DFT results

Zn2SnSiAs4 (space group I-4)
functional: DD-RSH-CAM
theoretical max. energy gap near EF: 1.266 eV
theoretical E_LUMO − E_HOMO: 1.266 eV